DFT results

[SG4] SrPtGe3 in Fmm2: volume = 20 Å³/atom